r2SCAN+U gives RbKUBr6 (P-31c) a calculated band gap of 1.8 eV.
r2SCAN+rVV10 predicts that tetragonal CsRbPbCl4 (I4mm, #107) has a nearest neighbours (Pb–Cl) of 2.79 Å, a nearest neighbours (Rb–Cl) of 3.20 Å and a nearest neighbours (Cs–Cl) of 3.30 Å.